Simulation summary

Within transition-state theory on HSE06-D3(BJ)//r²SCAN+rVV10, tetrakis(dimethylamido)hafnium adsorbed on a full inhibitor layer of (dimethylamino)trimethylsilane (bound by SiMe3(NMe2) + H* → SiC3H9* + C2H7N; 3.1 per nm²), less one molecule per cell, on hydroxylated (-111) surface of monoclinic HfO2 with terminal and bridging OH coverages of 2.3 and 2.3 nm⁻², respectively (1.31 nm² surface unit cell) (remark: not checked against measurements; the reference layer relaxed to a lower form; with estimated vibrations) is found to have a log10 of the rate constant of molecular desorption in s⁻¹ (150 °C) of 10.4 and a log10 of the rate constant of molecular desorption in s⁻¹ (250 °C) of 12.1.